First-principles data

r²SCAN+rVV10 gives triclinic AgZn₂O(BO₃) (space group #1) a rigidity modulus of 24 GPa and an elastic modulus (E) of 65 GPa.